Simulation summary

Compound & Case & Theory & Remark & Result \\
\hline
amorphous In-Ga-Zn-O (In:Ga:Zn = 1:3:2) & 96 O atoms, defect-free, melt-quenched sample 1 & LAK on r²SCAN geometries & such values missed their lab check; a learned potential made the glass & mean size of the quadrupole coupling C_Q of ¹⁷O (over all) 3.99 MHz; mean size of the quadrupole coupling C_Q of ¹⁷O (over the 68 bonded to 3 metals) 4.57 MHz; mean size of the quadrupole coupling C_Q of ¹⁷O (over the 28 bonded to 4 metals) 2.59 MHz \\
gallium zinc oxide (amorphous, 1 Ga per 2 Zn) & 84 O atoms, defect-free, melt-quenched sample 2 & DFT-r2SCAN & such values missed their lab check; a learned potential made the glass & mean size of the quadrupole coupling C_Q of ¹⁷O (over all) 3.68 MHz; mean size of the quadrupole coupling C_Q of ¹⁷O (over the 39 bonded to 3 metals) 4.83 MHz; mean size of the quadrupole coupling C_Q of ¹⁷O (over the 44 bonded to 4 metals) 2.63 MHz \\
amorphous In-Ga-Zn-O (In:Ga:Zn = 1:3:6) & pristine & r²SCAN with semicore states & such values missed their lab check; a learned potential made the glass & mean size of the quadrupole coupling C_Q of ¹⁷O (mean over 4 quenched samples) 3.54 MHz; mean size of the quadrupole coupling C_Q of ¹⁷O (lowest of 4 quenched samples) 3.25 MHz; mean size of the quadrupole coupling C_Q of ¹⁷O (highest of 4 quenched samples) 3.79 MHz; scatter (1σ) of the mean size of the quadrupole coupling C_Q of ¹⁷O (over 4 quenched samples) 0.23 MHz; mean size of the quadrupole coupling C_Q of ⁶⁷Zn (mean over 4 quenched samples) 23.7 MHz; mean size of the quadrupole coupling C_Q of ⁶⁷Zn (lowest of 4 quenched samples) 22.5 MHz \\
amorphous In-Ga-Zn-O (In:Ga:Zn = 3:2:1) & 102 O atoms, defect-free, melt-quenched sample 2 & LAK on r²SCAN geometries & such values missed their lab check; a learned potential made the glass & mean size of the quadrupole coupling C_Q of ¹⁷O (over all) 3.55 MHz; mean size of the quadrupole coupling C_Q of ¹⁷O (over the 55 bonded to 3 metals) 4.50 MHz; mean size of the quadrupole coupling C_Q of ¹⁷O (over the 46 bonded to 4 metals) 2.47 MHz \\
amorphous In-Ga-Zn-O (In:Ga:Zn = 2:2:1) & 98 O atoms, defect-free, melt-quenched sample 2 & HSE06 on r²SCAN geometries & such values missed their lab check; a learned potential made the glass & mean size of the quadrupole coupling C_Q of ¹⁷O (over all) 4.22 MHz; mean size of the quadrupole coupling C_Q of ¹⁷O (over the 65 bonded to 3 metals) 5.05 MHz; mean size of the quadrupole coupling C_Q of ¹⁷O (over the 31 bonded to 4 metals) 2.61 MHz \\
amorphous In-Ga-Zn oxide (In:Ga:Zn = 4:1:1) & 102 O atoms, defect-free, quenched sample 1 & HSE06 on r²SCAN geometries & such values missed their lab check; a learned potential made the glass & mean size of the quadrupole coupling C_Q of ¹⁷O (over all) 3.44 MHz; mean size of the quadrupole coupling C_Q of ¹⁷O (over the 44 bonded to 3 metals) 4.75 MHz; mean size of the quadrupole coupling C_Q of ¹⁷O (over the 58 bonded to 4 metals) 2.45 MHz \\
amorphous In-Ga-Zn-O (In:Ga:Zn = 5:1:3) & 96 O atoms, defect-free, melt-quenched sample 1 & HSE06 on r²SCAN geometries & such values missed their lab check; a learned potential made the glass & mean size of the quadrupole coupling C_Q of ¹⁷O (over all) 2.93 MHz; mean size of the quadrupole coupling C_Q of ¹⁷O (over the 23 bonded to 3 metals) 4.35 MHz; mean size of the quadrupole coupling C_Q of ¹⁷O (over the 73 bonded to 4 metals) 2.48 MHz \\
amorphous In-Ga-Zn-O (In:Ga:Zn = 3:1:2) & 96 O atoms, defect-free, melt-quenched sample 4 & DFT-r2SCAN & such values missed their lab check; a learned potential made the glass & mean size of the quadrupole coupling C_Q of ¹⁷O (over all) 3.32 MHz; mean size of the quadrupole coupling C_Q of ¹⁷O (over the 34 bonded to 3 metals) 4.63 MHz; mean size of the quadrupole coupling C_Q of ¹⁷O (over the 61 bonded to 4 metals) 2.62 MHz \\
amorphous In-Ga-Zn-O (In:Ga:Zn = 2:1:1) & 99 O atoms, defect-free, melt-quenched sample 4 & LAK on r²SCAN geometries & such values missed their lab check; a learned potential made the glass & mean size of the quadrupole coupling C_Q of ¹⁷O (over all) 3.17 MHz; mean size of the quadrupole coupling C_Q of ¹⁷O (over the 40 bonded to 3 metals) 4.37 MHz; mean size of the quadrupole coupling C_Q of ¹⁷O (over the 57 bonded to 4 metals) 2.35 MHz \\
amorphous In-Ga-Zn-O (In:Ga:Zn = 2:3:1) & 102 O atoms, defect-free, melt-quenched sample 1 & r²SCAN with semicore states & such values missed their lab check; a learned potential made the glass & mean size of the quadrupole coupling C_Q of ¹⁷O (over all) 4.25 MHz; mean size of the quadrupole coupling C_Q of ¹⁷O (over the 66 bonded to 3 metals) 4.95 MHz; mean size of the quadrupole coupling C_Q of ¹⁷O (over the 35 bonded to 4 metals) 2.88 MHz \\
amorphous In-Ga-Zn oxide (In:Ga:Zn = 5:1:6) & defect-free & DFT-r2SCAN & such values missed their lab check; a learned potential made the glass & mean size of the quadrupole coupling C_Q of ¹⁷O (mean over 4 quenched samples) 2.90 MHz; mean size of the quadrupole coupling C_Q of ¹⁷O (lowest of 4 quenched samples) 2.65 MHz; mean size of the quadrupole coupling C_Q of ¹⁷O (highest of 4 quenched samples) 3.05 MHz; scatter (1σ) of the mean size of the quadrupole coupling C_Q of ¹⁷O (over 4 quenched samples) 0.18 MHz; mean size of the quadrupole coupling C_Q of ⁶⁷Zn (mean over 4 quenched samples) 20.4 MHz; mean size of the quadrupole coupling C_Q of ⁶⁷Zn (lowest of 4 quenched samples) 20.1 MHz \\
indium gallium oxide (amorphous, 3 In per 1 Ga) & pristine & r²SCAN with semicore states & such values missed their lab check; a learned potential made the glass & mean size of the quadrupole coupling C_Q of ¹⁷O (mean over 4 quenched samples) 3.56 MHz; mean size of the quadrupole coupling C_Q of ¹⁷O (lowest of 4 quenched samples) 3.40 MHz; mean size of the quadrupole coupling C_Q of ¹⁷O (highest of 4 quenched samples) 3.67 MHz; scatter (1σ) of the mean size of the quadrupole coupling C_Q of ¹⁷O (over 4 quenched samples) 0.13 MHz; mean size of the quadrupole coupling C_Q of ⁷¹Ga (mean over 4 quenched samples) 17.7 MHz; mean size of the quadrupole coupling C_Q of ⁷¹Ga (lowest of 4 quenched samples) 16.4 MHz \\
amorphous InGaZnO4 of low density (4.75 g/cm³) & 96 O atoms, defect-free, quenched sample 1 & DFT-r2SCAN & such values missed their lab check; a learned potential made the glass & mean size of the quadrupole coupling C_Q of ¹⁷O (over all) 4.27 MHz; mean size of the quadrupole coupling C_Q of ¹⁷O (over the 71 bonded to 3 metals) 4.77 MHz; mean size of the quadrupole coupling C_Q of ¹⁷O (over the 25 bonded to 4 metals) 2.85 MHz \\
amorphous In-Ga-Zn-O (In:Ga:Zn = 2:1:2) & pristine & DFT-r2SCAN & such values missed their lab check; a learned potential made the glass & mean size of the quadrupole coupling C_Q of ¹⁷O (mean over 4 quenched samples) 3.17 MHz; mean size of the quadrupole coupling C_Q of ¹⁷O (lowest of 4 quenched samples) 3.04 MHz; mean size of the quadrupole coupling C_Q of ¹⁷O (highest of 4 quenched samples) 3.37 MHz; scatter (1σ) of the mean size of the quadrupole coupling C_Q of ¹⁷O (over 4 quenched samples) 0.14 MHz; mean size of the quadrupole coupling C_Q of ⁶⁷Zn (mean over 4 quenched samples) 21.6 MHz; mean size of the quadrupole coupling C_Q of ⁶⁷Zn (lowest of 4 quenched samples) 19.5 MHz \\
indium zinc oxide (amorphous, 2 In per 1 Zn) & 96 O atoms, defect-free, melt-quenched sample 2 & DFT-r2SCAN & such values missed their lab check; a learned potential made the glass & mean size of the quadrupole coupling C_Q of ¹⁷O (over all) 2.65 MHz; mean size of the quadrupole coupling C_Q of ¹⁷O (over the 20 bonded to 3 metals) 4.17 MHz; mean size of the quadrupole coupling C_Q of ¹⁷O (over the 75 bonded to 4 metals) 2.24 MHz \\
indium gallium oxide (amorphous, 1 In per 5 Ga) & 108 O atoms, defect-free, melt-quenched sample 1 & HSE06 on r²SCAN geometries & such values missed their lab check; a learned potential made the glass & mean size of the quadrupole coupling C_Q of ¹⁷O (over all) 4.96 MHz; mean size of the quadrupole coupling C_Q of ¹⁷O (over the 91 bonded to 3 metals) 5.36 MHz; mean size of the quadrupole coupling C_Q of ¹⁷O (over the 16 bonded to 4 metals) 2.60 MHz \\
indium zinc oxide (amorphous, 1 In per 1 Zn) & 90 O atoms, defect-free, melt-quenched sample 3 & HSE06 on r²SCAN geometries & such values missed their lab check; a learned potential made the glass & mean size of the quadrupole coupling C_Q of ¹⁷O (over all) 2.63 MHz; mean size of the quadrupole coupling C_Q of ¹⁷O (over the 8 bonded to 3 metals) 3.69 MHz; mean size of the quadrupole coupling C_Q of ¹⁷O (over the 79 bonded to 4 metals) 2.50 MHz; mean size of the quadrupole coupling C_Q of ¹⁷O (over the 3 bonded to 5 metals) 3.31 MHz \\
amorphous In-Ga-Zn-O (In:Ga:Zn = 1:2:1) & 99 O atoms, defect-free, melt-quenched sample 3 & HSE06 on r²SCAN geometries & such values missed their lab check; a learned potential made the glass & mean size of the quadrupole coupling C_Q of ¹⁷O (over all) 4.17 MHz; mean size of the quadrupole coupling C_Q of ¹⁷O (over the 61 bonded to 3 metals) 5.07 MHz; mean size of the quadrupole coupling C_Q of ¹⁷O (over the 38 bonded to 4 metals) 2.73 MHz \\
amorphous In-Ga-Zn oxide (In:Ga:Zn = 1:1:4) & 84 O atoms, defect-free, quenched sample 4 & LAK on r²SCAN geometries & such values missed their lab check; a learned potential made the glass & mean size of the quadrupole coupling C_Q of ¹⁷O (over all) 2.89 MHz; mean size of the quadrupole coupling C_Q of ¹⁷O (over the 23 bonded to 3 metals) 4.28 MHz; mean size of the quadrupole coupling C_Q of ¹⁷O (over the 61 bonded to 4 metals) 2.37 MHz \\
amorphous In-Ga oxide (In:Ga = 1:1) & defect-free & r²SCAN with semicore states & such values missed their lab check; a learned potential made the glass & mean size of the quadrupole coupling C_Q of ¹⁷O (mean over 4 quenched samples) 4.19 MHz; mean size of the quadrupole coupling C_Q of ¹⁷O (lowest of 4 quenched samples) 4.03 MHz; mean size of the quadrupole coupling C_Q of ¹⁷O (highest of 4 quenched samples) 4.43 MHz; scatter (1σ) of the mean size of the quadrupole coupling C_Q of ¹⁷O (over 4 quenched samples) 0.17 MHz; mean size of the quadrupole coupling C_Q of ⁷¹Ga (mean over 4 quenched samples) 17.5 MHz; mean size of the quadrupole coupling C_Q of ⁷¹Ga (lowest of 4 quenched samples) 16.6 MHz \\
amorphous In-Ga-Zn-O (In:Ga:Zn = 4:2:3) & 96 O atoms, defect-free, melt-quenched sample 1 & DFT-r2SCAN & such values missed their lab check; a learned potential made the glass & mean size of the quadrupole coupling C_Q of ¹⁷O (over all) 3.32 MHz; mean size of the quadrupole coupling C_Q of ¹⁷O (over the 37 bonded to 3 metals) 4.66 MHz; mean size of the quadrupole coupling C_Q of ¹⁷O (over the 59 bonded to 4 metals) 2.48 MHz \\
indium gallium oxide (amorphous, 2 In per 1 Ga) & 108 O atoms, defect-free, melt-quenched sample 2 & LAK on r²SCAN geometries & such values missed their lab check; a learned potential made the glass & mean size of the quadrupole coupling C_Q of ¹⁷O (over all) 3.18 MHz; mean size of the quadrupole coupling C_Q of ¹⁷O (over the 45 bonded to 3 metals) 4.35 MHz; mean size of the quadrupole coupling C_Q of ¹⁷O (over the 61 bonded to 4 metals) 2.39 MHz \\
amorphous In-Ga-Zn-O (In:Ga:Zn = 10:1:1) & 105 O atoms, defect-free, melt-quenched sample 1 & LAK on r²SCAN geometries & such values missed their lab check; a learned potential made the glass & mean size of the quadrupole coupling C_Q of ¹⁷O (over all) 2.82 MHz; mean size of the quadrupole coupling C_Q of ¹⁷O (over the 38 bonded to 3 metals) 4.15 MHz; mean size of the quadrupole coupling C_Q of ¹⁷O (over the 67 bonded to 4 metals) 2.07 MHz \\
amorphous In-Ga-Zn-O (In:Ga:Zn = 3:1:1) & 98 O atoms, defect-free, melt-quenched sample 4 & r²SCAN with semicore states & such values missed their lab check; a learned potential made the glass & mean size of the quadrupole coupling C_Q of ¹⁷O (over all) 3.33 MHz; mean size of the quadrupole coupling C_Q of ¹⁷O (over the 42 bonded to 3 metals) 4.41 MHz; mean size of the quadrupole coupling C_Q of ¹⁷O (over the 56 bonded to 4 metals) 2.53 MHz \\